First-principles data

compound & theory & remark & reaction energy (each species adsorbed separately) [eV] \\
\hline
CFC(O)O* dissociation to CC(O)O* + F* at the (0001) surface of ruthenium & optB88-vdW//rev-vdW-DF2 & not checked against measurements & -0.96 \\
BCl$_3$* dissociation to BCl$_2$* + Cl* at the (110) surface of molybdenum & RPBE//rev-vdW-DF2 & not checked against measurements & -0.86 \\